Simulation summary

crystal & space group & system & theory & density of electronic states g(E) within roughly 0.4 eV on either side of the Fermi level [states/eV per atom] \\
\hline
Ta2WMoC4 & P3m1 & - & HSEsol & 0.353 \\
LaZn2Al2 & I4/mmm, #139 & Ga at the Al position, 1 in every 10 substituted & AM05 & 0.318 \\